Compound; Symmetry; System; Method; Result
NbRh3; Pm-3m; -3% biaxial strain in the (111) plane; HSE06 hybrid DFT; lowest optical phonon frequency at Γ (imaginary shown as negative) 140.5 cm^-1
CuAl4; R-3m, No. 166; -; PET-OMat-S (machine-learned potential); lowest optical phonon frequency at Γ (imaginary shown as negative) 79.76 cm^-1
ordered Sn0.25Si0.75; P-3m1, No. 164; lattice fixed to that of GeSi3; DFT-LDA; lowest optical phonon frequency at Γ (imaginary shown as negative) 36.46 cm^-1
Ag2HgSiS2Se2; Fmm2, No. 42; -; PET-MAD-S 1.6+D3(BJ) (machine-learned potential); lowest optical phonon frequency at Γ (imaginary shown as negative) 11.51 cm^-1
La2Ag2O5; C2/m; at 4 GPa; r2SCAN meta-GGA; lowest optical phonon frequency at Γ (imaginary shown as negative) 68.76 cm^-1
magnesium metastannate (MgSnO3); P21/m, No. 11; (001) biaxial strain, ε_∥ = +3%, ε_⊥ = 0; HSE06+D3(BJ); lowest optical phonon frequency at Γ (imaginary shown as negative) 78.60 cm^-1
SnGe3S2Se2; R3m, No. 160; at a pressure of 1.5 GPa; r2SCAN meta-GGA; lowest optical phonon frequency at Γ (imaginary shown as negative) 48.63 cm^-1
ordered Hf0.5Ti0.5Zn2; Pmmm, No. 47; -; DFT (PBEsol); lowest optical phonon frequency at Γ (imaginary shown as negative) 95.37 cm^-1
Sr3Sc2O5S; P4/mmm; -; r²SCAN+D3(BJ); "lowest optical phonon frequency at Γ (imaginary shown as negative) 44.32 cm^-1; mean clamped-ion dielectric constant 4.209; directionally averaged long-wavelength refractive index 2.052; birefringence (n_e − n_o) -0.009"
CsRbTlInO4; P2/m, No. 10; -; DFT (PBEsol); "lowest optical phonon frequency at Γ (imaginary shown as negative) 59.78 cm^-1; mean clamped-ion dielectric constant 4.912; directionally averaged long-wavelength refractive index 2.216"
TiTa3Si2; Fmm2, No. 42; -; PET-OMat-S (machine-learned potential); lowest optical phonon frequency at Γ (imaginary shown as negative) 105.9 cm^-1
SnSi4Ge2C; Cm, No. 8; -; r2SCAN meta-GGA; lowest optical phonon frequency at Γ (imaginary shown as negative) 41.57 cm^-1